Calculated properties

When IrGaGe (space group R-3m, no. 166) is calculated with PBEsol, the atomic volume is 17.0 Å3/atom.

When Ti3Ta22Hg5 (space group P4, no. 75) is calculated with r²SCAN, the atomic volume is 18.4 Å3/atom.